First-principles data

crystal  space group  system  functional  remark  result
ordered Sc0.25In0.25Al0.5N  No. 115  -  r2SCAN meta-GGA  -  min. optical phonon freq. at Γ (imag. as negative) 120.4 cm⁻¹; isotropic average of the lattice thermal conductivity tensor at room temperature 63.79 W/mK; phonon thermal conductivity κ_ph in the plane normal to c at room temperature 82.45 W/mK; c-axis component of the lattice thermal conductivity tensor at room temperature 26.47 W/mK; average lattice thermal conductivity of the isotopically pure crystal at room temperature 64.02 W/mK
RuAsTe  No. 14  -  PET-MAD-S 1.6 (machine-learned potential)  -  min. optical phonon freq. at Γ (imag. as negative) 90.37 cm⁻¹
WMoSn  No. 139  -0.5% equibiaxial strain in (001)  CHGNet 0.3.0 (machine-learned potential)  doubtful: it relaxed to a cell whose proportions differ from the given one's by over 8%  min. optical phonon freq. at Γ (imag. as negative) 36.01 cm⁻¹
Au2SnSb  No. 166  +1.5% biaxial (11-20) strain at constant perpendicular cell length  HSE06 hybrid DFT  -  min. optical phonon freq. at Γ (imag. as negative) 66.96 cm⁻¹
BaCaCu2Ag2  P-3m1  -  DFT (PBEsol)  -  min. optical phonon freq. at Γ (imag. as negative) 60.81 cm⁻¹
Sn2Ge5C  No. 35  +1.6% biaxial (100) strain at constant perpendicular cell length  GFN1-xTB (tight binding)  -  min. optical phonon freq. at Γ (imag. as negative) 27.22 cm⁻¹
kesterite AgCuZnSnSe4  -  -  DFT (PBEsol)  -  min. optical phonon freq. at Γ (imag. as negative) 41.12 cm⁻¹
CaLa2Ir  No. 160  under an applied pressure of 2 GPa  r2SCAN meta-GGA  -  min. optical phonon freq. at Γ (imag. as negative) 57.46 cm⁻¹
LiAlTe2O8  C2/m  on the lattice of LiAlSe2O8  r2SCAN meta-GGA  -  min. optical phonon freq. at Γ (imag. as negative) 110.2 cm⁻¹; average high-frequency dielectric constant 3.526; direction-averaged n(0) 1.878
NbSe2Cl2  No. 12  -  rVV10  -  min. optical phonon freq. at Γ (imag. as negative) 70.08 cm⁻¹
Au3Ag4  Immm  +3.6% uniaxial strain along [010]  MACE-MPA-0 (machine-learned potential)  -  min. optical phonon freq. at Γ (imag. as negative) 27.41 cm⁻¹
MgO2  Pa-3  -3% biaxial strain in the (001) plane  GAM  -  min. optical phonon freq. at Γ (imag. as negative) 219.7 cm⁻¹
In2TaAlB8  No. 191  -  HSE06 hybrid DFT  -  min. optical phonon freq. at Γ (imag. as negative) -57.86 cm⁻¹
V3Cr5  No. 123  -  r2SCAN meta-GGA  -  min. optical phonon freq. at Γ (imag. as negative) 80.80 cm⁻¹
ordered Ba0.5Sr0.5SO4  No. 148  under an applied pressure of 15 GPa  r2SCAN meta-GGA  -  min. optical phonon freq. at Γ (imag. as negative) -74.19 cm⁻¹
Au2SbCuIn2  P-4m2  -  DFT (PBEsol)  -  min. optical phonon freq. at Γ (imag. as negative) 29.16 cm⁻¹
ordered Zn0.2Cd0.8S0.2Se0.2Te0.6  No. 8  at the lattice parameters of Mg4ZnSSeTe3  DFT (PBEsol)  -  min. optical phonon freq. at Γ (imag. as negative) 28.49 cm⁻¹
PtSeTe  No. 12  [010]–[001] shear strain: +1.5%  rVV10  -  min. optical phonon freq. at Γ (imag. as negative) 70.03 cm⁻¹
CsBrF6 (caesium hexafluorobromate)  No. 166  -  r2SCAN meta-GGA  -  min. optical phonon freq. at Γ (imag. as negative) 41.12 cm⁻¹; average high-frequency dielectric constant 2.270; direction-averaged n(0) 1.507; birefringence (n_e − n_o) 0.004
Bi3SbS4Br4  No. 1  +2.4% equibiaxial strain in (100)  r2SCAN+D3(BJ)  -  min. optical phonon freq. at Γ (imag. as negative) 35.69 cm⁻¹
CrVO4-type indium vanadate  -  +1.6% axial strain in the [100] direction  r2SCAN meta-GGA  -  min. optical phonon freq. at Γ (imag. as negative) 107.4 cm⁻¹; average high-frequency dielectric constant 3.880; direction-averaged n(0) 1.970
CsPbBiF6  P312  -  r2SCAN meta-GGA  -  min. optical phonon freq. at Γ (imag. as negative) -108.7 cm⁻¹; average high-frequency dielectric constant 2.302; direction-averaged n(0) 1.517; birefringence (n_e − n_o) -0.124
ZnCoP2O7  No. 1  -  r2SCAN meta-GGA  -  min. optical phonon freq. at Γ (imag. as negative) 81.92 cm⁻¹
NaAsF6 (sodium hexafluoroarsenate)  No. 148  -  WC  -  min. optical phonon freq. at Γ (imag. as negative) 105.8 cm⁻¹
MgCu2HfTe4  No. 121  -2% equibiaxial strain in (001)  DFT (PBEsol)  -  min. optical phonon freq. at Γ (imag. as negative) 36.37 cm⁻¹
RuO4  C2/c  at 3 GPa  BEEF-vdW  -  min. optical phonon freq. at Γ (imag. as negative) 56.69 cm⁻¹
Cs2TeCl4Br2  No. 139  -  HISS  -  min. optical phonon freq. at Γ (imag. as negative) 24.12 cm⁻¹
CoBi2O6  No. 162  +1.6% axial strain in the [0001] direction  SevenNet-l3i5 (machine-learned potential)  -  min. optical phonon freq. at Γ (imag. as negative) 40.82 cm⁻¹
InN  F-43m  -4.5% biaxial strain in the (110) plane  r2SCAN meta-GGA  -  min. optical phonon freq. at Γ (imag. as negative) 479.7 cm⁻¹
ordered Ga0.8Al0.2P  No. 82  -  HSE06 hybrid DFT  -  min. optical phonon freq. at Γ (imag. as negative) 119.9 cm⁻¹
Ru2CuPtO8  No. 71  -1% equibiaxial strain in (100)  DFT (PBEsol)  -  min. optical phonon freq. at Γ (imag. as negative) 48.08 cm⁻¹
1T-vanadium diselenide  -  [0001] axis strained by +2%, remaining dimensions unchanged  rVV10  -  min. optical phonon freq. at Γ (imag. as negative) 133.8 cm⁻¹